4H-SiC (space group P63mc), Zr on C's site, on the 2a site with 4 Si neighbours at a mean 1.89 Å, in the growth that favours it most, with chemical potentials relative to the elements of -1.96 eV for Zr and -0.58 eV for C
functional: r2SCAN with HSE06 band edges
remark: not converged with the cell's size; the defect may not keep this charge in a larger cell; an unsure finite-size correction; not checked against measurements
formation energy (charge +5, Fermi level at VBM): 6.13 eV